Computed values

According to r2SCAN, In substituting for Ru in RuB2 (Pmmn) (1 in 8) has a density of states within about 0.4 eV of the Fermi level of 0.278 states/eV per atom.

As measured, PbSe (Fm-3m) has an electron affinity of 4.2 eV. At the sX-LDA level, a (11-20)-oriented surface of hexagonal PbSe (P63/mmc) (8.4 Å thick film) shows an electron affinity of 3.9 eV.

According to r²SCAN+rVV10, a neutral Ni-on-Si antisite (site 2 of 2) in Zr2NiSi3 (Fmmm) (24-atom cell) has a density of states within about 0.4 eV of the Fermi level of 0.409 states/eV per atom.

According to PBEsol, the point defect Sn(Bi) in monoclinic Bi2Ba5O2 (C2/m) (substitution level 1/8) has a net spin moment of the cell of 1 μB and a largest spin moment on one atom of 0.239 μB.

At the r2SCAN level, perovskite ScSmO3 shows a magnetic moment of 1.0 μB per atom.

At the PBEsol level, a (101)-oriented surface of tetragonal Al2Co3W (P4/mmm) (5.3 Å thick film) shows a surface energy of 3.1 J/m².

At the mTASK level, monoclinic ordered LiSrAs0.75P0.25 (Pm) shows an electron effective mass of 0.53 electron masses.

At the LDA level, a sheet of monoclinic ordered Hf0.75Zr0.25STe (Pm) (1L nanosheet) (remark: doubtful) shows a work function of 5.1 eV.